ThAl (space group Cmcm) / PBEsol / transverse elastic wave velocity in the polycrystal 2.021 km s⁻¹ / ΘD (elastic) 227.4 K
SnSb₂Te₄, nanosheet, +1.5% uniaxial strain in its plane, at right angles to a shortest lattice vector / LDA / electron affinity 4.6 eV